Calculated properties

Calculations on Pb4CdTe5 (I4/mmm) with MACE-MPA-0 (machine-learned potential) yield a GH of 19.14 GPa, a VRH Young's modulus of 49.15 GPa, a second-order elastic constant C11 of 60.74 GPa, a second-order elastic constant C12 of 34.26 GPa, a second-order elastic constant C13 of 16.74 GPa and a second-order elastic constant C33 of 84.99 GPa.

With r²SCAN+D3(BJ), we obtain for BTeF (Amm2) a volume of 24.1 Å^3/atom.

With r²SCAN, we obtain for cubic ZnCo2Nb (Fm-3m) ((001) in-plane biaxial strain of -1.2%) (remark: without LO-TO splitting) a highest phonon wavenumber at q = 0 (without LO–TO splitting) of 239 cm-1.

With HISS+SOC, we obtain for monoclinic Bi6La3SbAs2 (C2/m) ((010) in-plane biaxial strain of -1%) a calculated bandgap energy of 0.00 eV.

With r²SCAN, we obtain for cubic Ti3HfCN3 (Pm-3m) a near-Fermi-level density of states (DOS, window half-width ≈ 0.2 eV) of 0.345 states/eV per atom, a GH of 204.8 GPa, a VRH Young's modulus of 495.7 GPa, a second-order elastic constant C11 of 617.9 GPa, a second-order elastic constant C12 of 119.1 GPa and a second-order elastic constant C44 of 179.4 GPa.

Calculations on AgSnI3 (P1) with GGA-PBEsol (remark: doubtful) yield a min. optical phonon freq. at Γ (imag. as negative) of 15.67 cm-1, an orientationally averaged electronic relative permittivity εr,∞ of 8.121 and a zero-frequency electronic refractive index (directional average) of 2.850.

With r²SCAN, we obtain for triclinic PbSn5O8 (P-1) an orientationally averaged electronic relative permittivity εr,∞ of 6.348 and a zero-frequency electronic refractive index (directional average) of 2.520.

With GGA-PBEsol, we obtain for rhombohedral Al3PdZr2 (R-3m) (uniaxial [1-100] strain of +3%, laterally clamped) (remark: without LO-TO splitting) a highest phonon wavenumber at q = 0 (without LO–TO splitting) of 429 cm-1.